SnSi₅C₆ (P3m1, No. 156), N dopant on a C site (NC) (site 1 of 6), with 4.17% nitrogen by r2SCANh (remark: doubtful) -> net spin moment of the cell 0.500 μB, largest spin moment on one atom 0.010 μB
trigonal lithium niobate, neutral missing Li atom (VLi), supercell of 40 atoms by DFT-r2SCAN -> net spin moment of the cell 1 μB, largest spin moment on one atom 0.117 μB
GaAlPAs (Pmm2, No. 25), neutral As interstitial (Asᵢ), supercell of 32 atoms by DFT-r2SCAN -> net spin moment of the cell 0.998 μB, largest spin moment on one atom 0.175 μB
YScIn₂N₄ (R3m, No. 160), Ba dopant on an Y site (BaY), 1 of 4 replaced by DFT (LDA) (remark: doubtful: the moment doesn't fit the electron count, so bands are partly filled on this k-mesh) -> net spin moment of the cell 0.829 μB, largest spin moment on one atom 0.099 μB